Simulation summary

We ran r²SCAN+rVV10 on AgAlSe2 (P42/m) and found that its elastic constant (C11) is 23.0 GPa, its elastic constant (C12) is 9.4 GPa, its elastic constant (C13) is 6.7 GPa, its elastic constant (C33) is 51.8 GPa, its elastic constant (C44) is 3.2 GPa and its elastic constant (C66) is 8.1 GPa.

When PtCu2Au (P4/mmm) is calculated with DFT-r2SCAN, the interband ε2 (0.5 eV) is 35, the interband ε2 (0.75 eV) is 34, the interband ε2 (1 eV) is 29, the interband ε2 (1.25 eV) is 24, the interband ε2 (1.5 eV) is 21 and the interband ε2 (2 eV) is 17.

We ran DFT-r2SCAN on Ba3Ga2Al3 (P63/mmc) and found that its plasma frequency is 2.61 eV, its rms Fermi velocity is 3.93 ×10⁵ m/s, its resistivity times mean free path is 31.3 ×10⁻¹⁶ Ω m², its lowest plasma frequency is 2.37 eV, its highest plasma frequency is 2.72 eV and its resistivity times mean free path along best axis is 30.6 ×10⁻¹⁶ Ω m².

When Zr2RuPdBi2 (I-42d) is calculated with DFT-r2SCAN, the field gradient Vzz (Zr) is -3.56 ×10²¹ V/m², the field gradient's asymmetry (Zr) is 0.87, the quadrupole coupling size (Zr) is 15.1 MHz, the highest NQR line (Zr) is 4.09 MHz, the field gradient Vzz (Ru) is 0.56 ×10²¹ V/m² and the field gradient's asymmetry (Ru) is 0.00.

When CoCuYBaO5 (P4mm, tetragonal) is calculated with r²SCAN+U, the field gradient Vzz (Ba) is 6.51 ×10²¹ V/m², the field gradient's asymmetry (Ba) is 0.00, the quadrupole coupling size (Ba) is 37.2 MHz, the highest NQR line (Ba) is 18.6 MHz, the field gradient Vzz (Y) is -1.52 ×10²¹ V/m² and the field gradient's asymmetry (Y) is 0.00.

When Cs3(NH3)4F3 (I-43d) is calculated with DFT-r2SCAN, the electrons per atom (filled shells, Cs 5p) is 6.0, the band centre from the valence band top (filled shells, Cs 5p) is -6.11 eV, the electrons per atom (filled shells, N 2p) is 4.4, the band centre from the valence band top (filled shells, N 2p) is -3.08 eV, the electrons per atom (filled shells, H 1s) is 0.5 and the band centre from the valence band top (filled shells, H 1s) is -5.21 eV.

We ran r²SCAN+rVV10 on ordered KBa0.5Ca0.5Sb (Pmc2_1, orthorhombic) and found that its volume is 38.4 Å³/atom.

We ran DFT-r2SCAN on VHfGe (I4/mmm, tetragonal) and found that its states at the Fermi level per eV per atom of its element (Hf 5d) is 0.34, its states at the Fermi level per eV per atom of its element (V 3d) is 0.51, its states at the Fermi level per eV per atom of its element (Ge 4s) is 0.003 and its states at the Fermi level per eV per atom of its element (Ge 4p) is 0.080.